DFT results

1. Ni5Si2 (nickel silicide) in Cccm, neutral V_Ni (12-fold site), 28-atom cell, Si-rich: r²SCAN E_f 0.57 eV